Simulation summary

compound; case; functional; remark; result
gas-phase ion-pair dissociation e⁻ + SeOCl → SeCl⁺ + O⁻ + e⁻; -; ωB97M-V//ωB97X-D3(BJ); not checked against measurements; thermochemical onset at 0 K 11.70 eV
gaseous GaCl2(NH2); name: amidodichlorogallium; CCSD(T)//ωB97X-D3(BJ); -; vertical ionization energy 10.46 eV
alpha-quartz SiO2; pair made of Zr at the Si position and an O vacancy, charge -1, spin 1/2, about C1 symmetry, nucleus: O with 2 Si at 1.60 to 1.68 Å, 3.91 Å from the atom with the most spin; r²SCAN on HSE06 geometries; -; "e²qQ/h for ¹⁷O -4.65 MHz; site spin magnetisation (Voronoi-cell integration) 0.018 electrons"
reaction RuCp2* → Ru(cyclo[CCHCHCHCH])(Cp)* + H* on Ru(0001) precovered with 1.9 (Cp) per nm²; 1.59 nm² cell; r²SCAN+rVV10//rev-vdW-DF2; "the same calculation in rev-vdW-DF2 missed its lab check on clean surfaces' barriers; it binds differently on the clean surface; the top lies below the separated reactants or products"; ETS(covered) − ETS(clean), both relative to the gas phase 0.37 eV